Simulation summary

* MgAgGa (I4mm): r2SCAN volume 17.7 Å³ per atom
* barium indium titanium oxide (Ba2InTiO6) (Fm-3m): r2SCAN magnetisation 0.083 T, spin polarisation at Fermi level -100 %
* Sr-Rh-Ga compound SrRh2Ga (R-3m): r2SCAN shear modulus 42.6 GPa, Young's modulus 113 GPa, Poisson ratio 0.33, density 8.21 g/cm³, hydrostatic bulk modulus 111 GPa, universal anisotropy index 0.50
* cesium cerium promethium sulfide (Cs2CePmS4) (P2/m): r2SCAN+rVV10 formation energy -2.14 eV per atom